Within PET-OMat-S (machine-learned potential), the (010) facet of CrAs2 (chromium diarsenide) in Cmc21 (slab thickness = 22.7 Å) is found to have a surface formation energy of 0.7 J/m2.

Neutral Rh on the Lu site (8-fold site) in Lu-Rh compound Lu5Rh3 in P63/mcm (Rh-rich case, periodic cell with 32 atoms) was studied in r²SCAN+SOC (remark: doubtful: it includes the strain energy of another functional's geometry), where its ΔEf equals -1.4 eV.

an Ag2GeSSe2(100) slab in Cmc21 (slab thickness = 6.1 Å) was studied in PET-OMat-S (machine-learned potential), where its surface formation energy equals 0.1 J/m2.

Within r²SCAN, the (001) surface of TaCo2B4 in Immm (6.2 Å film) is found to have a density of states within about 0.2 eV of the Fermi energy of 0.646 states/eV per atom.

The (100) surface of LaAu2Ag2 in I4/mmm (10.0 Å film) was studied in r²SCAN, where its density of states within about 0.2 eV of the Fermi energy equals 0.459 states/eV per atom.

Within vdW-DF-C09, H on the O site (site 2 of 3) in CaSeO3 (calcium selenite) in P21/c (sublattice concentration 1/24) (remark: doubtful: it includes the strain energy of another functional's geometry) is found to have a substitution energy E_sub of 3.9 eV.

Within mBEEF, a two-dimensional structure of Ag2RhBr6 (silver rhodium bromide) in P-31m (layer count 1) is found to have a WF of 6.8 eV.

A neutral vacancy on the Al sublattice (site 6 of 6) in Al6PAs3Sb2 in P3m1 (48-site supercell, all Δμ = 0 relative to the elemental phases) was studied in HSE (remark: doubtful: it includes the strain energy of another functional's geometry), where its ΔEf equals 2.8 eV.

Within HSE, the Mg-Sc-Ag compound Mg2Sc2Ag3 in R-3m is found to have a density of states within about 0.2 eV of the Fermi energy of 0.419 states/eV per atom.

Neutral Li in an interstitial position in V5O12 (vanadium oxide) in P1 (34 atoms per supercell) was studied in HSE, where its calculated width of the largest electronic gap close to EF equals 2.276 eV, its calculated HOMO-LUMO energy gap ΔEHL equals 2.276 eV, its total spin magnetic moment of the cell equals 3 μ_B and its maximum atom-resolved spin moment equals 0.784 μ_B.

Sb2AsS2 in C2/m was studied in HSE06+D3(BJ), where its calculated width of the largest electronic gap close to EF equals 0.653 eV and its calculated HOMO-LUMO energy gap ΔEHL equals 0.653 eV.

Within r²SCAN, the (101) facet of Ru-Co-Al compound Ru2Co3Al5 in P4/mmm (slab thickness = 11.3 Å) is found to have a WF of 3.9 eV.

A neutral O vacancy (site 2 of 2) in Mg2PtGaO6 in R3 (40-atom cell) was studied in r²SCAN, where its density of states within about 0.4 eV of the Fermi energy equals 0.370 states/eV per atom.

Within GGA-PBEsol, Pt on the Pd site in Ta-Pd compound TaPd in P4/nmm (sublattice concentration 1/16) is found to have a substitution energy E_sub of -0.6 eV.

Within optPBE-vdW, Cr substituting for V in VAgGa in P4/nmm (1 in 8) is found to have a density of states within about 0.4 eV of the Fermi energy of 0.515 states/eV per atom.

Neutral Be on the Si site in Be2Y2SiO7 in P-421m (48-site supercell, all Δμ = 0 relative to the elemental phases) was studied in r²SCAN+D3(BJ), where its ΔEf equals 7.0 eV.